Simulation summary

With r2SCAN, we obtain for CaScAu2 (space group P4/mmm) a unscreened plasma energy of free electrons of 6.10 eV, a least unscreened plasma energy over polarisations of 5.78 eV, a lowest plasmon of 2.03 eV, a width of clear window above plasmon of 0.00 eV, a plasmonic quality −ε1/ε2 at 633 nm of 0.60 and a sunlight absorbed by an opaque piece of 37 %. With r2SCAN, we obtain for Co2PtTe4 (space group Fd-3m) a unscreened plasma energy of free electrons of 2.83 eV, a lowest plasmon of 4.64 eV, a width of clear window above plasmon of 0.00 eV, a sunlight absorbed by an opaque piece of 48 %, a daylight through a 10 nm film of 25 % and a mean interband ε2 from 800 to 2500 nm of 26. With r2SCAN, we obtain for Sc6SbAs2Te3 (space group C2/m, #12) a unscreened plasma energy of free electrons of 2.67 eV, a least unscreened plasma energy over polarisations of 2.06 eV, a lowest plasmon of 16.65 eV, a sunlight absorbed by an opaque piece of 61 %, a daylight through a 10 nm film of 44 % and a width of hyperbolic range of 0.22 eV. With r2SCAN, we obtain for ScZrGa (space group P6_3/mmc, #194) a unscreened plasma energy of free electrons of 1.83 eV, a lowest plasmon of 15.44 eV, a sunlight absorbed by an opaque piece of 47 %, a daylight through a 10 nm film of 29 % and a mean interband ε2 from 800 to 2500 nm of 36.